DFT results

| Compound | Space group | Case | Method | Remark | Result |
|---|---|---|---|---|---|
| cubic Li2MgIn | Fm-3m | averaged over orientations, single crystal with fully diffuse surfaces | r2SCAN with spin–orbit coupling + a Boltzmann size-effect model | not checked against measurements; its bulk resistivity comes from a calculation that missed its lab check | line resistivity at 295 K (5 nm CD, aspect ratio 1) 32.4 uOhm cm; line resistivity at 295 K (10 nm CD, aspect ratio 1) 20.6 uOhm cm; line resistivity at 295 K (20 nm CD, aspect ratio 1) 14.6 uOhm cm; line resistivity at 295 K (50 nm CD, aspect ratio 1) 11.1 uOhm cm |
| alpha-quartz SiO2 | - | As–C defect pair (AsSi–CSi), charge 0, spin 1/2, about C1 symmetry, nucleus: O with 1 Si at 1.62 Å and 1 As at 1.81 Å, 1.81 Å from the atom with the most spin | HSE06 | this charge is never the stable one | ¹⁷O Fermi contact term -118 MHz; uniaxial hyperfine constant b of the oxygen-17 nucleus (A∥ = a + 2b) -35.2 MHz; eQV_zz/h at the ¹⁷O nucleus -6.71 MHz; asymmetry parameter of the electric-field-gradient (EFG) tensor 0.50; net spin within the atom's Voronoi cell 0.203 electrons; net s-electron spin within the atom's projector augmented-wave sphere 0.015 electrons |
| dissociative electron attachment to gas-phase Ir(PF3)3 producing Ir(PF3)2⁻ and PF3 | - | - | ωB97M-V//ωB97X-D3(BJ) | not checked against measurements | 0 K thermochemical limit for the reaction -0.80 eV |
| breakdown of CH2CHCHCHCHCHCC already adsorbed on copper (111) into CHCHCHCC* and CH2CHCH* | - | - | rev-vdW-DF2 | not checked against measurements | ΔE_rxn (species adsorbed separately) 1.40 eV |